BaLiSeF (space group P4/nmm, No. 129) was studied in PBEsol, where its static k value equals 11.1.